{"compound": "the aqueous equilibrium [Y(H2O)8]³⁺ + C6H5O7³⁻ ⇌ [Y(C6H5O7)(H2O)5] + 3 H2O", "system": "ligand, in any protonation state: citrate", "method": "PBE0-D3(BJ)/SMD//B3LYP-D4 with no outer waters", "remark": "the same calculation in ωB97M-V/SMD missed its lab check; the method's mean absolute error on like measurements is 8.8 log units", "log10 K_assoc at T = 25 °C": 23.9}